DFT results

1. Li2Th5As2O8 [I4/mmm]: hybrid DFT (HSE06) computed bandgap 1.60 eV
2. As2Cd [I4_122]: r2SCAN+rVV10 computed bandgap 0.62 eV; vs experiment: band gap = 1.0 eV (approximate value, crystalline)
3. K2ZnF4 [I4/mmm]: DD-r2SCANH with spin-orbit coupling computed bandgap 10.65 eV
4. tetragonal CuI: hybrid DFT (HSE06) computed bandgap 2.92 eV; vs experiment: CuI (γ, zincblende, F-43m): band gap = 3.12 eV (direct)